{"compound": "skutterudite Ru₄YP₁₂", "system": "substitutional S on the P site (S_P), 1 in 24", "method": "DFT-HSE06", "remark": "doubtful: it includes the strain energy of another functional's geometry", "substitutional energy [eV]": -0.3}
{"compound": "orthorhombic V₂CaO₅", "space_group": "#59", "system": "substitutional Ta on the vanadium site (Ta_V), 1 in 8", "method": "BEEF-vdW", "remark": "doubtful: it includes the strain energy of another functional's geometry", "substitutional energy [eV]": -0.3}
{"compound": "wolframite-type TaScO₄", "system": "substitutional Cd on the Sc site (Cd_Sc), 1 in 4", "method": "DFT-r2SCAN", "substitutional energy [eV]": 8.7}
{"compound": "orthorhombic Cd₂GeAs₄", "space_group": "#62", "system": "substitutional Cu on the Cd site (Cu_Cd), 1 in 8", "method": "DFT-PBEsol", "substitutional energy [eV]": 0.5}
{"compound": "tetragonal Pt₂Ta", "space_group": "#139", "system": "substitutional Co on the Pt site (Co_Pt), 1 in 18", "method": "DFT-r2SCAN", "substitutional energy [eV]": 1.4}
{"compound": "ZnNi2Se4", "space_group": "I41/amd", "system": "Ga substituting for Zn, 1 in 4", "method": "DFT-r2SCAN", "substitutional energy [eV]": 0.0}
{"compound": "orthorhombic Al₃GaPt₄Sr₂", "space_group": "#21", "system": "substitutional Ba on the Sr site (Ba_Sr), 1 in 6", "method": "vdW-DF-C09", "remark": "doubtful: it includes the strain energy of another functional's geometry", "substitutional energy [eV]": 0.4}
{"compound": "scheelite-type ZrGeO₄", "system": "substitutional Ni on the Zr site (Ni_Zr), 1 in 4", "method": "r2SCAN+rVV10", "substitutional energy [eV]": 11.9}
{"compound": "tetragonal Zn₂Ag₂Ca", "space_group": "#139", "system": "substitutional In on the Ag site (In_Ag), 1 in 10", "method": "DFT-PBEsol", "substitutional energy [eV]": -0.2}
{"compound": "cubic SnAuZr₆", "space_group": "#200", "system": "substitutional Bi on the Sn site (Bi_Sn), 1 in 4", "method": "r2SCAN+SOC", "substitutional energy [eV]": 0.7}
{"compound": "Zn5SSe2Te2", "space_group": "Cm", "system": "P substituting for Se (site 1 of 2), 1 in 6", "method": "vdW-DF3-opt2", "remark": "doubtful: it includes the strain energy of another functional's geometry", "substitutional energy [eV]": 1.5}
{"compound": "MgAuCuO4", "space_group": "Imma", "system": "Na substituting for Mg, 1 in 4", "method": "DFT-PBEsol", "remark": "doubtful: it relaxed to a cell whose proportions differ from the given one's by over 8%", "substitutional energy [eV]": 3.0}